1. cubic AlCo (Pm-3m, #221), under (112)[-1-11] shear, all other stress components relaxed: r2SCAN strain energy at 1.4% shear strain 0.8 meV atom⁻¹, strain energy at 3.5% shear strain 4.9 meV atom⁻¹, strain energy at 7% shear strain 18.1 meV atom⁻¹, strain energy at 10.5% shear strain 37.8 meV atom⁻¹, strain energy at 14% shear strain 62.6 meV atom⁻¹, strain energy at 17.5% shear strain 91.2 meV atom⁻¹
2. NTi (Fm-3m, #225), ordered substitutional alloy with B occupying 1/8 of the N sites, neutral Ti8N7B cell of symmetry Fm-3m, in tension along [100], other stresses relaxed: r2SCAN strain energy at 15% tensile strain 195.1 meV atom⁻¹, strain energy at 17.5% tensile strain 239.5 meV atom⁻¹, strain energy at 20% tensile strain 282.7 meV atom⁻¹
3. cubic NiSi2 (Fm-3m, #225), cubic fluorite phase, [100] tensile loading, zero lateral and shear stresses: r2SCAN strain energy at 30% tensile strain 285.7 meV atom⁻¹, strain energy at 32.5% tensile strain 326.6 meV atom⁻¹, strain energy at 35% tensile strain 369.0 meV atom⁻¹, strain energy at 37.5% tensile strain 413.0 meV atom⁻¹
4. VSi2 (P6222), C40 structure, in tension along [10-10], other stresses relaxed: r2SCAN strain energy at 15% tensile strain 203.4 meV atom⁻¹, strain energy at 17.5% tensile strain 252.9 meV atom⁻¹, strain energy at 20% tensile strain 299.2 meV atom⁻¹
5. Ru (P63/mmc), ordered alloy with Cd on 1 of 16 Ru sites, neutral Ru15Cd cell of symmetry P-6m2, in tension along [0001], other stresses relaxed: r2SCAN (remark: run without spin, though a magnetic state lies lower at the highest stress) strain energy at 15% tensile strain 272.5 meV atom⁻¹, strain energy at 17.5% tensile strain 332.9 meV atom⁻¹
6. cubic AsB (F-43m, #216), under uniaxial tension along [211], all other stress components relaxed: r2SCAN strain energy at 1% tensile strain 1.4 meV atom⁻¹, strain energy at 2.5% tensile strain 8.2 meV atom⁻¹, strain energy at 5% tensile strain 31.4 meV atom⁻¹, strain energy at 7.5% tensile strain 67.5 meV atom⁻¹, strain energy at 10% tensile strain 114.2 meV atom⁻¹, strain energy at 12.5% tensile strain 169.2 meV atom⁻¹
7. ScN (Fm-3m), in shear on (001) along [110], other stresses relaxed: r2SCAN strain energy at 1.4% shear strain 1.2 meV atom⁻¹, strain energy at 3.5% shear strain 7.8 meV atom⁻¹, strain energy at 7% shear strain 31.0 meV atom⁻¹, strain energy at 10.5% shear strain 68.9 meV atom⁻¹, strain energy at 14% shear strain 120.4 meV atom⁻¹, strain energy at 17.5% shear strain 183.1 meV atom⁻¹
8. trigonal N4Si3 (P31c, #159), α-Si3N4-type, uniaxial tension along [0001], other stresses relaxed: r2SCAN strain energy at 1% tensile strain 1.4 meV atom⁻¹, strain energy at 2.5% tensile strain 8.3 meV atom⁻¹, strain energy at 5% tensile strain 32.2 meV atom⁻¹, strain energy at 7.5% tensile strain 70.1 meV atom⁻¹, strain energy at 10% tensile strain 120.4 meV atom⁻¹, strain energy at 12.5% tensile strain 181.3 meV atom⁻¹
9. BaTiO3 (P4mm), tetragonal perovskite structure, in tension along [101], other stresses relaxed: r2SCAN (remark: in r2SCAN the structure is unstable, or nearly so, even before it's strained) strain energy at 10% tensile strain 37.0 meV atom⁻¹, strain energy at 12.5% tensile strain 54.2 meV atom⁻¹
10. cubic Al2Pt (Fm-3m, #225), fluorite structure, (110)[1-10] shear, other stress components relaxed: r2SCAN (remark: past the peak, where the crystal may have given way; past the first instability in r2SCAN) strain energy at 43.8% shear strain 542.4 meV atom⁻¹
11. cubic AlRh (Pm-3m, #221), under (110)[001] shear, all other stress components relaxed: r2SCAN strain energy at 1.4% shear strain 1.0 meV atom⁻¹, strain energy at 3.5% shear strain 6.1 meV atom⁻¹, strain energy at 7% shear strain 24.1 meV atom⁻¹, strain energy at 10.5% shear strain 52.2 meV atom⁻¹, strain energy at 14% shear strain 89.0 meV atom⁻¹, strain energy at 17.5% shear strain 132.1 meV atom⁻¹
12. cubic Al3Sc (Pm-3m, #221), L1₂ structure, shear on (001) along [110], all other stresses relaxed: r2SCAN strain energy at 1.4% shear strain 0.9 meV atom⁻¹, strain energy at 3.5% shear strain 5.6 meV atom⁻¹, strain energy at 7% shear strain 21.6 meV atom⁻¹, strain energy at 10.5% shear strain 46.8 meV atom⁻¹, strain energy at 14% shear strain 80.5 meV atom⁻¹, strain energy at 17.5% shear strain 119.8 meV atom⁻¹
13. cubic NNb (Fm-3m, #225), under (111)[1-10] shear, all other stress components relaxed: r2SCAN (remark: in r2SCAN the structure is unstable, or nearly so, even before it's strained) strain energy at 1.4% shear strain 0.9 meV atom⁻¹, strain energy at 3.5% shear strain 5.7 meV atom⁻¹, strain energy at 7% shear strain 23.4 meV atom⁻¹, strain energy at 8.8% shear strain 35.8 meV atom⁻¹, strain energy at 9.6% shear strain 42.6 meV atom⁻¹, strain energy at 10.5% shear strain 49.3 meV atom⁻¹